compound; space group; system; functional; remark; result
LaBi2FeO6; R3; -; PET-OMat-S (machine-learned potential); -; "elastic constant C11 136.9 GPa; elastic constant C12 114.4 GPa; elastic constant C13 50.08 GPa; elastic constant C33 99.47 GPa; elastic constant C44 23.94 GPa"
CaSn2Sb2; P-3m1; -; PET-OMAD-S (machine-learned potential); -; "elastic constant C11 48.20 GPa; elastic constant C12 55.62 GPa; elastic constant C13 26.19 GPa; elastic constant C33 58.44 GPa; elastic constant C44 13.23 GPa"
ordered Sc0.25In0.25Al0.5N; P3m1; -; MACE-MPA-0+D3(BJ) (machine-learned potential); -; "elastic constant C11 263.0 GPa; elastic constant C12 119.4 GPa; elastic constant C13 110.8 GPa; elastic constant C33 279.8 GPa; elastic constant C44 -29.47 GPa"
TiAu; Pm-3m; using the TiFe cell parameters; MACE-MPA-0 (machine-learned potential); -; "elastic constant C11 433.8 GPa; elastic constant C12 476.9 GPa; elastic constant C44 209.5 GPa"
B3 AgBr; -; -; PBE+D3; -; "elastic constant C11 31.54 GPa; elastic constant C12 31.57 GPa; elastic constant C44 1.69 GPa"
In3Au3GaSb; R3m; -; MACE-MPA-0 (machine-learned potential); -; "elastic constant C11 63.68 GPa; elastic constant C12 54.22 GPa; elastic constant C13 46.01 GPa; elastic constant C33 44.68 GPa; elastic constant C44 11.25 GPa"
SnO; R-3m; using the NiO cell parameters; r2SCAN; -; "elastic constant C11 726.5 GPa; elastic constant C12 791.9 GPa; elastic constant C13 1016 GPa; elastic constant C33 490.3 GPa; elastic constant C44 204.9 GPa"
MgZnSe2; R-3m; -; PET-OMat-S (machine-learned potential); doubtful: the cell is unstable against strain in DFT; "elastic constant C11 93.86 GPa; elastic constant C12 51.54 GPa; elastic constant C13 34.14 GPa; elastic constant C33 105.4 GPa; elastic constant C44 8.39 GPa"